DFT results

Task: estimate the r²SCAN result for silver on the calcium site (AgCa) in Ca2Cu3O5 in No. 65 (1 out of 8).
Answer: mean density of states in a window of roughly ±0.4 eV centred on EF 0.264 states/eV per atom